## gaseous RuF(OH), name: fluoro(hydroxo)ruthenium
ωB97X-D3(BJ) results
ZPE correction: 0.373 eV

## gaseous GaH2(SMe), name: dihydrido(methanethiolato)gallium
ωB97X-D3(BJ) results
ZPE correction: 1.447 eV
ω_min (harmonic): 60 cm⁻¹
max. harmonic vib. freq.: 3173 cm⁻¹

## gaseous TiCl2(NH3)⁺, doublet, cation of: amminedichlorotitanium
ωB97X-D3(BJ) results
ZPE correction: 1.134 eV
ω_min (harmonic): 76 cm⁻¹
max. harmonic vib. freq.: 3538 cm⁻¹

## gaseous Mg(NH2)2⁺, doublet, cation of: diamidomagnesium
ωB97X-D3(BJ) results
ZPE correction: 1.302 eV
ω_min (harmonic): 71 cm⁻¹
max. harmonic vib. freq.: 3669 cm⁻¹

## gaseous Nb(NtBu)Br2, name: dibromo(tert-butylimido)niobium
ωB97X-D3(BJ) results
ZPE correction: 3.507 eV

## gaseous AsH2I, name: iodoarsine
ωB97X-D3(BJ) results
ZPE correction: 0.448 eV

## gaseous RuFCl, name: chlorofluororuthenium
ωB97X-D3(BJ) results
ZPE correction: 0.075 eV

## gaseous Zr(iPr)(OMe)3, name: isopropyltrimethoxozirconium
ωB97X-D3(BJ) results
ZPE correction: 5.902 eV